With PET-OMAD-S (machine-learned potential), we obtain for CaGaAlS₄ (calcium gallium aluminum sulfide) (P4/nbm) a G_VRH of 25.19 GPa, a modulus of elasticity (Hill average) of 62.46 GPa, an elastic constant C11 of 62.45 GPa, an elastic constant C12 of 26.12 GPa, an elastic constant C13 of 17.46 GPa and an elastic constant C33 of 123.5 GPa. With BEEF-vdW, we obtain for Ti3S2Te4 (P3m1) (at 4 GPa) a mean atomic volume of 23.1 A^3/atom.